Computed values

ordered W<sub>0.5</sub>Mo<sub>0.5</sub> [Amm2], -0.75% uniaxial strain along [010] by DFT (PBEsol) → unit-cell parameter a 4.454 Å, b lattice parameter 3.118 Å, lattice constant c 13.35 Å, mass density 15.03 g/cm^3, mean NN distance 2.714 Å, min. W–1NN distance 2.711 Å
Ba2ZrTiO6 [P4/mmm], -0.5% biaxial strain in the (110) plane by DFT (PBE) → unit-cell parameter a 5.812 Å, lattice constant c 4.129 Å, mass density 6.069 g/cm^3, mean NN distance 2.195 Å, min. Ti–1NN distance 1.981 Å, maximum first-shell Ti–neighbour separation r<sub>max</sub> 2.065 Å
SnPt<sub>2</sub>TeS<sub>2</sub>Se<sub>3</sub>, free-standing 2D crystal by DFT (PBEsol) → unit-cell parameter a 3.723 Å, b lattice parameter 19.17 Å, mean NN distance 2.478 Å, thickness between the outermost atoms 3.166 Å
A15 V<sub>3</sub>Ga by r2SCAN meta-GGA → unit-cell parameter a 4.759 Å, mass density 6.859 g/cm^3, mean NN distance 2.450 Å [measured: a = 4.816 Å (A15), density = 6.6 g/cm³ (A15 (Cr3Si type))]
ordered Hf<sub>0.5</sub>Ti<sub>0.5</sub>Si<sub>2</sub> [Amm2], +2.4% uniaxial strain along [100] by DFT (PBEsol) → unit-cell parameter a 3.685 Å, b lattice parameter 3.557 Å, lattice constant c 13.81 Å, mass density 6.214 g/cm^3, mean NN distance 2.542 Å, min. Si–1NN distance 2.423 Å
Hg<sub>4</sub>GeS<sub>6</sub> [Cc], +0.75% biaxial strain in the (001) plane by DFT (PBE) → unit-cell parameter a 12.78 Å, b lattice parameter 7.402 Å, lattice constant c 12.66 Å, mass density 6.300 g/cm^3, mean NN distance 2.416 Å, min. Ge–1NN distance 2.215 Å [measured: unstrained Hg4GeS6 (low-temperature, monoclinic, Cc): density = 6.92 g/cm³ (X-ray density)]
Cd<sub>3</sub>CTe [Pmmm], at 4 GPa by DFT (PBE) → unit-cell parameter a 3.706 Å, lattice constant c 6.906 Å, mass density 7.155 g/cm^3, mean NN distance 2.406 Å, dilatation ΔV/V -6.719 %
ScYO<sub>3</sub> [P3m1], at 10 GPa by DFT (PBEsol) → unit-cell parameter a 3.472 Å, lattice constant c 5.470 Å, mass density 5.289 g/cm^3, mean NN distance 2.124 Å, avg. NN distance at the Sc site (7 neighbors) 2.216 Å [measured: ScYO3 (perovskite, Pnma) at ambient pressure: density = 4.931 g/cm³ (from unit-cell volume)]
FeCo2Ni [R-3m] by DFT (PBE) → unit-cell parameter a 2.500 Å, lattice constant c 24.61 Å, mass density 8.691 g/cm^3, mean NN distance 2.498 Å
Li<sub>4</sub>SnSiP<sub>4</sub> [Amm2] by DFT (PBEsol) → unit-cell parameter a 10.36 Å, b lattice parameter 3.225 Å, lattice constant c 10.79 Å, mass density 2.750 g/cm^3, mean NN distance 2.396 Å, min. Li–1NN distance 2.402 Å
Na<sub>2</sub>Li<sub>3</sub>VO<sub>5</sub> [C2/c] by PBE+U → unit-cell parameter a 5.763 Å, b lattice parameter 9.774 Å, lattice constant c 9.179 Å, conventional unit cell angle β 102.2 deg
TaNbO5 [Pmn21], -0.75% biaxial strain in the (010) plane by DFT (PBEsol) → unit-cell parameter a 3.805 Å, b lattice parameter 3.918 Å, lattice constant c 12.86 Å, mass density 6.130 g/cm^3, mean NN distance 1.873 Å, min. Nb–1NN distance 1.794 Å